{"formula": "hexagonal Zr3Al (0001) surface", "sg": "P6_3/mmc", "case": "10.0 Å thick film", "xc": "WC", "remark": "doubtful: it includes the strain energy of another functional's geometry", "surface energy σ [J/m²]": 1.84}
{"formula": "bcc Fe", "sg": "Im-3m", "case": "(110) surface, 17.7 Å film", "xc": "DFT-PBEsol", "surface energy σ [J/m²]": 2.92, "expt.": "Fe (δ, Im-3m): mean surface energy 1.91 J/m² (at melting point, in argon, zero creep)"}
{"formula": "B11 ZrAg", "sg": "P4/nmm", "case": "(001) surface, 13.1 Å film", "xc": "DFT-PBEsol", "surface energy σ [J/m²]": 2.49}
{"formula": "orthorhombic HfTiSi2 (010) surface", "sg": "Pmc2_1", "case": "5.1 Å thick film", "xc": "DFT (LDA)", "remark": "doubtful: it includes the strain energy of another functional's geometry", "surface energy σ [J/m²]": 2.84}
{"formula": "orthorhombic FeCoNi (010) surface", "sg": "Imm2", "case": "7.0 Å thick film", "xc": "DFT-PBE", "remark": "doubtful: it includes the strain energy of another functional's geometry", "surface energy σ [J/m²]": 2.36}
{"formula": "tetragonal LaVO4 (110) surface", "sg": "I4_1/amd", "case": "10.5 Å thick film", "xc": "DFT (LDA)", "remark": "doubtful: it includes the strain energy of another functional's geometry", "surface energy σ [J/m²]": 0.85}
{"formula": "trigonal Cd2ZnSeTe2 (11-20) surface", "sg": "P3m1", "case": "4.4 Å thick film", "xc": "PET-OMat-S (machine-learned potential)", "surface energy σ [J/m²]": 0.17}
{"formula": "trigonal InAl2P3 (11-20) surface", "sg": "P3m1", "case": "6.0 Å thick film", "xc": "PET-OMat-S+D3(BJ) (machine-learned potential)", "surface energy σ [J/m²]": 1.02}
{"formula": "CdMnTe2", "sg": "Pmn21", "case": "(100) surface, 9.2 Å film", "xc": "PET-OMat-S (machine-learned potential)", "remark": "not the ground state", "surface energy σ [J/m²]": 0.21}
{"formula": "L11 NiCu", "sg": "R-3m", "case": "(10-10) surface, 5.7 Å film", "xc": "PW91", "remark": "doubtful: it includes the strain energy of another functional's geometry", "surface energy σ [J/m²]": 2.24}
{"formula": "Si2CN4", "sg": "Aea2", "case": "(100) surface, 13.8 Å film", "xc": "PET-OMat-S (machine-learned potential)", "surface energy σ [J/m²]": 1.20}
{"formula": "orthorhombic NiSi (001) surface", "sg": "Pmmn", "case": "14.0 Å thick film", "xc": "DFT-PBEsol", "surface energy σ [J/m²]": 2.15}
{"formula": "rhombohedral MgNiO2 (10-10) surface", "sg": "R-3m", "case": "3.5 Å thick film", "xc": "PBEsol+U", "remark": "doubtful: it includes the strain energy of another functional's geometry", "surface energy σ [J/m²]": 2.11}
{"formula": "monoclinic Mn2Au5 (100) surface", "sg": "C2/m", "case": "9.0 Å thick film", "xc": "DFT-PBEsol", "surface energy σ [J/m²]": 1.48}
{"formula": "zinc blende GaP (110) surface", "case": "7.7 Å thick film", "xc": "MS2", "remark": "doubtful: it includes the strain energy of another functional's geometry", "surface energy σ [J/m²]": 0.87, "expt.": "surface energy 1.9 J/m² (zinc-blende, (110) face)"}
{"formula": "orthorhombic MgZnO2 (010) surface", "sg": "Pmc2_1", "case": "16.8 Å thick film", "xc": "DFT (LDA)", "remark": "doubtful: it includes the strain energy of another functional's geometry", "surface energy σ [J/m²]": 1.57}
{"formula": "cubic LuAu2In (110) surface", "sg": "Fm-3m", "case": "4.9 Å thick film", "xc": "DFT-r2SCAN", "remark": "doubtful: it includes the strain energy of another functional's geometry", "surface energy σ [J/m²]": 0.97}
{"formula": "Ca2ZnSn", "sg": "Amm2", "case": "(010) surface, 4.4 Å film", "xc": "DFT (LDA)", "remark": "doubtful: it includes the strain energy of another functional's geometry", "surface energy σ [J/m²]": 0.70}
{"formula": "WPb2", "sg": "P6222", "case": "(0001) surface, 12.6 Å film", "xc": "PET-MAD-S 1.6 (machine-learned potential)", "surface energy σ [J/m²]": 0.46}
{"formula": "orthorhombic Mn2AuAl (110) surface", "sg": "Pmmm", "case": "4.5 Å thick film", "xc": "PET-OMat-S (machine-learned potential)", "surface energy σ [J/m²]": 1.22}
{"formula": "tetragonal LiAgCl2 (110) surface", "sg": "P4/mmm", "case": "5.3 Å thick film", "xc": "DFT-PBE", "remark": "doubtful: it includes the strain energy of another functional's geometry", "surface energy σ [J/m²]": 0.03}
{"formula": "trigonal CoNiCu (11-20) surface", "sg": "P3m1", "case": "4.9 Å thick film", "xc": "DFT-PBEsol", "surface energy σ [J/m²]": 2.49}
{"formula": "cubic Pd (001) surface", "sg": "Fm-3m", "case": "13.8 Å thick film", "xc": "DFT-PBEsol", "remark": "doubtful: it includes the strain energy of another functional's geometry", "surface energy σ [J/m²]": 2.02, "expt.": "Pd (fcc, Fm-3m): mean surface energy 2.1 J/m²"}
{"formula": "hexagonal MoC (10-10) surface", "sg": "P6_3/mmc", "case": "7.6 Å thick film", "xc": "rVV10", "remark": "doubtful: it includes the strain energy of another functional's geometry", "surface energy σ [J/m²]": 2.44}